Calculated properties

When trigonal Zr$_2$MoC$_2$N (space group P-3m1) is calculated with HSE06, the DOS near E$_F$ (about ±0.2 eV) is 0.249 states/eV per atom.

We ran BEEF-vdW on monoclinic ZrSeTe (space group C2/m) (+0.8% uniaxial strain along [100]) and found that its DOS near E$_F$ (about ±0.2 eV) is 0.142 states/eV per atom.

When tetragonal Zr$_3$C$_2$N (space group I4/mmm) is calculated with HSE06, the wavenumber of the lowest-lying optical phonon at the Brillouin zone centre (negative if imaginary) is 190.0 cm^-1.

We ran HSE06 on tetragonal In$_2$Ga$_2$AlSb$_5$ (space group I-4m2) and found that its calculated lowest direct bandgap is 0.727 eV and its orientationally averaged effective hole mass (harmonic average) is 0.096 mₑ.